{"compound": "zinc-blende GaP", "space_group": "F-43m", "system": "Te on P's site next to interstitial H, charge +1, spin 1/2, about Cs symmetry, nucleus: P with 1 H at 1.50 Å and 4 Ga at 2.36 to 2.62 Å, 2.62 Å from the atom with the most spin", "method": "HSE06", "remark": "this charge is never the stable one; the isotropic part lacks core polarization", "weakest principal phosphorus-31 hyperfine coupling [MHz]": 56.0, "³¹P A-tensor principal component of second-largest magnitude [MHz]": 94.5, "largest-magnitude eigenvalue of A(³¹P) [MHz]": 95.5}